Calculated properties

* AuCuRb2Se2 (space group C2/m), +1% uniaxial strain along [001]: DFT-LDA energy relative to the unstrained cell 0.530 meV/atom, uniaxial stress, positive in tension 0.523 GPa
* InAl3Sb4 (space group R3m): HISS volume 30.3 Å³ per atom
* LaMg2Zn2 (space group I4/mmm), on the lattice of SrMg2Zn2: r2SCAN meta-GGA resistivity times mean free path, ρλ (along c) 14.67 10⁻¹⁶ Ω m²
* zinc silicon diarsenide (space group R3m), at 4.5 GPa: HSE06 hybrid DFT (remark: without LO-TO splitting) highest zone-center phonon 478 cm⁻¹
* CsAlTe2 (space group C2/c): LC-ωPBE theoretical smallest direct gap 7.576 eV
* A15 Ta3Au (space group Pm-3n), -0.5% biaxial strain in the (001) plane: MACE-MPA-0 (machine-learned potential) energy relative to the unstrained cell 0.835 meV/atom, mean in-plane stress, positive in tension -1.550 GPa
* ordered SrBr0.75Cl1.25 (space group Pm), +3.6% shear strain between [100] and [010]: r2SCAN meta-GGA static dielectric constant 6.0
* diindium pentatelluride(I): PET-MAD-S 1.6+D3(BJ) (machine-learned potential) (remark: doubtful) bulk modulus 19 GPa